Simulation summary

Formula  System  Functional  Mean bond length from Ru to oxo [Å]  Mean bond length from Ru to hydroxide [Å]  Mean bond length from Ru to water [Å]  Mean number of hydrogen bonds donated to the outer waters  Mean number of hydrogen bonds accepted from the outer waters
[RuO3(OH)(H2O)]− in water  trigonal bipyramidal, triplet  B3LYP-D4/C-PCM with 12 explicit outer waters  1.748  1.980  2.176  3  6.5